Simulation summary

| Crystal | Symmetry | System | Functional | Remark | Result |
|---|---|---|---|---|---|
| ScNi4Ge2 | P42/mnm, no. 136 | - | r2SCAN | - | magnetization M 0.00 μB/atom |
| ZnNiP2S6 | P21/c, no. 14 | - | r²SCAN+rVV10 | - | ΔE_f -0.44 eV atom⁻¹ |
| Lu4TaC4 | C2/m | dilute O solute | r2SCAN | - | C-site substitutional solution enthalpy of O -6.92 eV; enthalpy of solution of O substituting for C at the solubility limit -0.31 eV; volume change per O atom substituting for C -2.6 Å³ |
| Ni2PtSe4 | R-3m | - | r2SCAN | - | volume 19.0 Å³/atom |
| Ba4Nd2Cu5TaO14 | P4/mbm, no. 127 | - | r²SCAN, quasi-harmonic to first order | - | α_V/3 at 300 K (r2SCAN) 12.6 ppm/K; mean α_L (r²SCAN, 300–1000 K) 14.0 ppm/K; Grüneisen γ (300 K, r²SCAN) 1.58; isochoric temperature derivative of pressure at 300 K from r2SCAN 3.88 MPa/K |
| InGa6Al5O18 | P3 | - | r2SCAN | - | ΔE_f -2.53 eV atom⁻¹ |
| Sr7Cu24PdO32 | Cmm2, no. 35 | - | r²SCAN+U | - | shear modulus 44 GPa; elastic modulus 113 GPa |
| AgCr2F7 | C2/c | (100) surface | r2SCAN | may be polar | surface energy 1.21 J m-2 |
| TiS2 (titanium disulfide) | R-3m, no. 166 | - | QSGW | - | lowest direct quasiparticle bandgap at the QSGW level 0.93 eV |
| Ba39RuO40 | P4/m, no. 83 | - | r2SCAN | - | crystallographic density D_x 6.01 g/cc; energy above the convex hull of competing phases 43 meV/atom; cohesive energy (E_coh) 5.17 eV atom⁻¹ |
| GaHf4S8 | R-3m, no. 166 | - | r2SCAN | - | volume 24.4 Å³/atom |
| Ni5Zn3Ga2 | C2/m | - | r2SCAN | - | crystallographic density D_x 8.93 g/cc; energy above the convex hull of competing phases 5 meV/atom; electronic density of states at the Fermi level N(E_F) 0.55 per eV per atom |
| Ca15Mg(SeO3)16 | P1, no. 1 | - | r²SCANh | - | ΔE_f -2.01 eV atom⁻¹ |
| CoZrO4 | P2/c | - | r2SCAN | - | largest site-resolved magnetic moment 0.76 Bohr magnetons; magnetic polarization J 0.00 T; lowest energy among non-FM spin configurations, referenced to FM -9 meV per magnetic atom |
| CaMg2B14C6N8 | P-3, no. 147 | - | r2SCAN | - | magnetization M 0.00 μB/atom |
| Rb3LiHf11Te24 | P-1, no. 2 | - | r²SCAN+rVV10 | - | shear modulus 16 GPa; elastic modulus 40 GPa |